Zn3S2Te (P3m1)
functional: GGA-PBEsol
elastic tensor component C33: 124.2 GPa
elastic tensor component C44: 24.91 GPa
VRH Poisson's ratio: 0.304
isotropic aggregate V_P: 4.649 km/s
transverse wave speed c_T in a polycrystalline solid: 2.465 km/s
elastic-constant Debye temperature T_D: 292.8 K

ordered PdSe0.5Te0.5 (P-6m2), under biaxial strain of +2% in the (0001) plane, other dimensions fixed
functional: GGA-PBE
lowest optical phonon frequency at Γ (imaginary shown as negative): 59.44 cm-1

ReSTe (P-6m2)
functional: optB86b-vdW
calculated bandgap: 0.00 eV

ScSi2TaO8 (I-4m2)
functional: GGA-PBE
remark: without LO-TO splitting
highest optical phonon frequency at Γ: 1005 cm-1

Nb2CN (C2/m), -1.5% (001) biaxial strain
functional: GGA-PBE
cell volume per atom: 10.8 Å3/atom

tungsten disulphide (WS2), nanosheet, +1% equibiaxial in-plane strain
functional: GGA-PBE
E_vac − E_VBM: 5.63 eV

Hf6AlSiC4 (P-6m2), constrained to the W6AlSiC4 lattice
functional: GGA-PBEsol
density of states within about 0.4 eV of the Fermi energy: 0.264 states/eV per atom

ZrTeO4 (Cmmm)
functional: GGA-PBEsol
calculated minimum direct energy gap: 1.666 eV

InGaAl4Sb6 (P3m1)
functional: GLLB-SC
reciprocal of the direction-averaged inverse hole effective mass: 0.190 m0

YPt2InP (P4/nmm)
functional: GGA-PBE
density of states within about 0.2 eV of the Fermi energy: 0.645 states/eV per atom

CrWCN (P3m1)
functional: DFT-LDA
density of states within about 0.2 eV of the Fermi energy: 0.508 states/eV per atom
Fermi-surface average of v_F: 3.597 10⁵ m/s

Mn2NF2Cl (Pmmm)
functional: GGA-PBE
remark: not the ground state
total magnetic moment per atom: 1.12 μ_B/atom